Computed values

| Crystal | Case | Method | Remark | Single-atom removal energy, referenced to an isolated adatom on the surface [eV] |
|---|---|---|---|---|
| 4-atom zinc nucleus on the clean InP(110) surface | most stable cluster geometry obtained, surface reaction not included | r2SCAN+rVV10 | this method missed its lab check; may include a change of the surface itself; the intact adatom is only metastable; the flat form isn't level | -0.20 |